{"formula": "HfO2", "sg": "Pca21", "case": "Sr on Hf's site next to Y on Hf's site, charge 0, spin 1/2, about C1 symmetry, nucleus: Hf with 7 O at 2.02 to 2.25 Å, 4.39 Å from the atom with the most spin", "xc": "r2SCAN on HSE06 geometries", "remark": "a lower, rearranged state exists; the electron may be partly the host's own", "Voronoi spin population of the atom [electrons]": 0.001}
{"formula": "ordered Hf0.5Zr0.5O2", "sg": "Pc", "case": "hafnium-site tungsten next to hafnium-site lanthanum, polar orthorhombic phase, Hf and Zr in alternate (001) planes, charge -2, spin 3/2, about C1 symmetry, nucleus: Hf with 7 O at 2.03 to 2.28 Å, 3.78 Å from the atom with the most spin", "xc": "DD-PBE0 on HSE06 geometries", "Voronoi spin population of the atom [electrons]": 0.009}
{"formula": "4H-SiC", "sg": "P63mc", "case": "silicon on the carbon site next to silicon-site arsenic, 4H polytype, charge 0, spin 1/2, on the hexagonal site of C and the quasi-cubic site of Si, about Cs symmetry, nucleus: Si with 4 C at 1.86 to 1.89 Å, 2.81 Å from the atom with the most spin, mean of 2 alike", "xc": "PBEsol on HSE06 geometries", "remark": "this charge is never the stable one", "Voronoi spin population of the atom [electrons]": 0.020}
{"formula": "HfSiO4", "sg": "I41/amd", "case": "Si on Hf's site next to Ti on Hf's site, charge -1, spin 1/2, about Cs symmetry, nucleus: Si with 5 O at 1.69 to 1.94 Å and 1 Si at 2.55 Å, part of the defect, 3.31 Å from the atom with the most spin", "xc": "HSE06", "Voronoi spin population of the atom [electrons]": 0.002, "N_p↑ − N_p↓ in the atom's PAW sphere [electrons]": 0.001}
{"formula": "baddeleyite (ZrO2)", "case": "zirconium-site rhodium, charge +2, spin 3/2, about C1 symmetry, nucleus: Rh with 6 O at 1.83 to 2.13 Å, part of the defect and with the most spin", "xc": "DD-PBE0 on HSE06 geometries", "remark": "a lower, rearranged state exists", "Voronoi spin population of the atom [electrons]": 1.123}
{"formula": "cubic MgO", "sg": "Fm-3m", "case": "magnesium-site iron, charge +2, spin 2, about D4h symmetry, nucleus: Fe with 6 O at 1.90 to 2.09 Å, part of the defect and with the most spin", "xc": "r2SCAN on HSE06 geometries", "Voronoi spin population of the atom [electrons]": 3.447}
{"formula": "diamond cubic Si", "case": "lithium interstitial next to a substitutional platinum atom, charge -1, spin 1, about Cs symmetry, nucleus: Si with 4 Si at 2.35 to 2.37 Å, 3.7 Å from the atom with the most spin, mean of 2 alike", "xc": "r2SCAN on HSE06 geometries", "remark": "the ground state is unsure; sensitive to the k-mesh", "Voronoi spin population of the atom [electrons]": 0.041}
{"formula": "zinc-blende InP", "case": "hydrogen interstitial next to indium-site silicon, charge +1, spin 1/2, about C3v symmetry, nucleus: In with 4 P at 2.55 to 2.56 Å, 6.23 Å from the atom with the most spin, mean of 3 alike", "xc": "PBEsol on HSE06 geometries", "remark": "this charge is never the stable one", "Voronoi spin population of the atom [electrons]": 0.005}
{"formula": "wurtzite GaN", "case": "gallium-site technetium, charge +1, spin 1/2, about Cs symmetry, nucleus: Tc with 4 N at 1.92 to 2.01 Å, part of the defect and with the most spin", "xc": "PBEsol on HSE06 geometries", "Voronoi spin population of the atom [electrons]": 0.713}
{"formula": "beta-Si3N4", "sg": "P63/m", "case": "C on Si's site next to Mg on Si's site, charge -1, spin 1/2, about C1 symmetry, nucleus: Si with 4 N at 1.68 to 1.75 Å, 3.25 Å from the atom with the most spin", "xc": "r2SCAN on HSE06 geometries", "Voronoi spin population of the atom [electrons]": 0.003}
{"formula": "sapphire (Al2O3)", "case": "aluminum-site zirconium next to aluminum-site carbon, charge -1, spin 1/2, about C1 symmetry, nucleus: C with 1 O at 1.28 Å and 1 Zr at 2.24 Å, part of the defect and with the most spin", "xc": "r2SCAN on HSE06 geometries", "remark": "this charge is never the stable one", "Voronoi spin population of the atom [electrons]": 0.681}
{"formula": "diamond-cubic Ge", "sg": "Fd-3m", "case": "substitutional silicon atom next to a substitutional nitrogen atom, at the measured lattice, charge 0, spin 1/2, about Cs symmetry, nucleus: Ge with 4 Ge at 2.44 to 2.45 Å, 2.44 Å from the atom with the most spin", "xc": "r2SCAN on HSE06 geometries", "Voronoi spin population of the atom [electrons]": 0.037}